Sc3Mn3Al7Si5 (P63/mmc) was studied in r²SCAN, where its density ρ equals 3.95 g/cm^3, its decomposition energy ΔE$_d$ (compound minus competing phases) equals 9 meV per atom, its cohesive energy equals 4.37 eV per atom and its DOS(E$_F$) equals 0.14 per eV per atom.
Within r²SCAN, monoclinic Rb-Mg-Rh-Bi compound Rb$_4$Mg$_4$RhBi$_3$ (C2/m) is found to have a density ρ of 4.73 g/cm^3, a decomposition energy ΔE$_d$ (compound minus competing phases) of 165 meV per atom and a cohesive energy of 2.24 eV per atom.
Within r²SCAN, V9Hg2B16 (R-3m) (no spin) is found to have a density ρ of 7.10 g/cm^3, a cohesive energy of 5.94 eV per atom and a DOS(E$_F$) of 0.443 per eV per atom.
Within GGA-PBEsol, orthorhombic Sc$_2$SiSb (Cmcm) is found to have a density ρ of 4.76 g/cm^3, a decomposition energy ΔE$_d$ (compound minus competing phases) of 79 meV per atom and a DOS(E$_F$) of 0.35 per eV per atom.
Within r²SCAN, cubic LiTl$_8$YCu$_6$F$_{24}$ (Pm-3) is found to have a density ρ of 7.31 g/cm^3, a decomposition energy ΔE$_d$ (compound minus competing phases) of 18 meV per atom and a cohesive energy of 3.88 eV per atom.
monoclinic vanadium tungsten carbide (V$_4$WC$_4$) (P2$_1$/c) was studied in r²SCAN, where its density ρ equals 7.98 g/cm^3, its cohesive energy equals 6.87 eV per atom and its DOS(E$_F$) equals 0.497 per eV per atom.
rhombohedral Ho$_{14}$Si$_4$As$_{13}$ (R-3m) (no spin) was studied in r²SCAN, where its density ρ equals 7.80 g/cm^3 and its DOS(E$_F$) equals 0.142 per eV per atom.
HfSiSe (P4/nmm) was studied in r²SCAN, where its density ρ equals 8.23 g/cm^3, its decomposition energy ΔE$_d$ (compound minus competing phases) equals -38 meV per atom, its cohesive energy equals 5.65 eV per atom and its DOS(E$_F$) equals 0.16 per eV per atom. In experiments on HfSiSe (P4/nmm), the density is 8.65 g/cm³ (tetragonal, X-ray density).
Os2TiSi (Fm-3m) was studied in r²SCAN, where its density ρ equals 14.02 g/cm^3, its decomposition energy ΔE$_d$ (compound minus competing phases) equals -73 meV per atom, its cohesive energy equals 7.10 eV per atom and its DOS(E$_F$) equals 0.01 per eV per atom.
tetragonal sodium platinum silicide (Na$_2$PtSi) (I4/mmm) was studied in r2SCAN+rVV10, where its density ρ equals 3.35 g/cm^3, its decomposition energy ΔE$_d$ (compound minus competing phases) equals 493 meV per atom, its cohesive energy equals 3.25 eV per atom and its DOS(E$_F$) equals 0.45 per eV per atom.
Within r2SCAN+rVV10, monoclinic ytterbium iridium carbide (Yb$_3$IrC$_4$) (C2/m) is found to have a density ρ of 10.46 g/cm^3, a decomposition energy ΔE$_d$ (compound minus competing phases) of 28 meV per atom, a cohesive energy of 6.04 eV per atom and a DOS(E$_F$) of 0.53 per eV per atom.
Within r²SCAN, hexagonal Mg-Ru compound Mg$_2$Ru (P-62m) is found to have a density ρ of 5.10 g/cm^3, a cohesive energy of 3.13 eV per atom and a DOS(E$_F$) of 0.619 per eV per atom.
Within r²SCAN, Mn2Co2Ni2SnGe (P-4m2) is found to have a density ρ of 8.61 g/cm^3, a decomposition energy ΔE$_d$ (compound minus competing phases) of 17 meV per atom, a cohesive energy of 4.29 eV per atom and a DOS(E$_F$) of 0.25 per eV per atom.
monoclinic strontium beryllium fluoride (SrBeF$_4$) (P2$_1$/c) was studied in r²SCAN, where its density ρ equals 3.77 g/cm^3, its decomposition energy ΔE$_d$ (compound minus competing phases) equals -55 meV per atom and its cohesive energy equals 5.42 eV per atom.
Within r²SCAN, Zr2MoCN (P4/nmm) is found to have a density ρ of 7.58 g/cm^3, a decomposition energy ΔE$_d$ (compound minus competing phases) of 17 meV per atom, a cohesive energy of 7.09 eV per atom and a DOS(E$_F$) of 0.28 per eV per atom.
orthorhombic Si$_2$ON$_2$ (Imm2) was studied in r²SCAN, where its density ρ equals 2.78 g/cm^3, its decomposition energy ΔE$_d$ (compound minus competing phases) equals 35 meV per atom and its cohesive energy equals 6.15 eV per atom. Experiment gives Si2ON2 (Cmc21) a density of 2.8 g/cm³ (theoretical (fully dense) density).